Simulation summary

crystal, method, remark, result
amorphous 51.7ZrO2·12.4Y2O3·23.6HfO2·12.4SiO2, r2SCAN+rVV10, a learned potential made the glass, ρ 6.049 g/cm³; modulus of elasticity in tension 135.647 GPa; average coordination number of the cations 6.316; average bond length d_avg 2.140 Å; formation energy per atom (E_form) -3.664 eV per atom
amorphous 58.2SiO2·36ZnO·5.8P2O5, r2SCAN+rVV10, a learned potential made the glass, ρ 3.002 g/cm³; modulus of elasticity in tension 56.890 GPa; average coordination number of the cations 3.986; average bond length d_avg 1.730 Å; formation energy per atom (E_form) -2.535 eV per atom
amorphous 63.3HfO2·25.6TiO2·11.1La2O3, r2SCAN+rVV10, a learned potential made the glass, ρ 7.61 g/cm³
amorphous Sn55Ga28Zn17 oxide, r2SCAN+rVV10, a learned potential made the glass, ρ 6.241 g/cm³; modulus of elasticity in tension 122.696 GPa; average coordination number of the cations 5.359; average bond length d_avg 2.020 Å; formation energy per atom (E_form) -1.800 eV per atom